DFT results

Li<sub>2</sub>BiSbS<sub>4</sub> (P2/m, no. 10)
functional: r²SCAN+rVV10
density: 4.75 g/cm³
energy above competing phases: 24 meV/atom
cohesive energy: 3.40 eV/atom

InSbS (Pnma)
functional: r²SCAN+rVV10
density: 5.25 g/cm³
energy above competing phases: 49 meV/atom
cohesive energy: 3.28 eV/atom

vulcanite CuTe
functional: r²SCAN+D4
density: 6.95 g/cm³
energy above competing phases: 9 meV/atom
states at Fermi level: 0.36 per eV per atom
experiment: density = 7.09 g/cm³ (orthorhombic, 298 K)

Ge<sub>3</sub>Sb<sub>4</sub> (R-3m, no. 166)
functional: rev-vdW-DF2
density: 6.53 g/cm³
energy above competing phases: 119 meV/atom
states at Fermi level: 0.36 per eV per atom

YAl<sub>2</sub>(BO<sub>3</sub>)<sub>2</sub>(OH)<sub>3</sub> (P3, no. 143)
functional: r²SCAN+rVV10
density: 3.63 g/cm³
energy above competing phases: 83 meV/atom
cohesive energy: 5.97 eV/atom

CsSb<sub>2</sub>O<sub>6</sub> (Fd-3m, no. 227)
functional: r²SCAN+rVV10
density: 5.71 g/cm³
energy above competing phases: 86 meV/atom
cohesive energy: 4.18 eV/atom
states at Fermi level: 0.23 per eV per atom

LiCaSb (Pnma)
functional: r²SCAN
density: 3.80 g/cm³
energy above competing phases: -85 meV/atom
cohesive energy: 3.18 eV/atom

Lu<sub>2</sub>ZnGaGeAsO<sub>2</sub> (R3m, no. 160)
functional: r²SCAN
density: 8.14 g/cm³
energy above competing phases: 117 meV/atom
cohesive energy: 4.99 eV/atom